{"compound": "PbSe (lead selenide)", "space_group": "Cmcm, orthorhombic", "method": "rev-vdW-DF2", "theoretical density [g/cm3]": 8.279, "average distance from each atom to its closest neighbor [Å]": 2.847, "cell parameter a [Å]": 4.279, "b lattice parameter [Å]": 11.99, "lattice constant c [Å]": 4.474, "shortest interatomic distance involving Pb [Å]": 2.847, "experiment": "PbSe (clausthalite, Fm-3m): density = 8.1 g/cm³ (288 K)"}
{"compound": "MnCoSn₄ intermetallic", "space_group": "I422, tetragonal", "system": "+2.25% biaxial strain in the (110) plane", "method": "MACE-MPA-0 (machine-learned potential)", "E_strained − E_unstrained [meV per atom]": 9.001, "direction-averaged in-plane stress σ_ip (positive for tension) [GPa]": 3.118}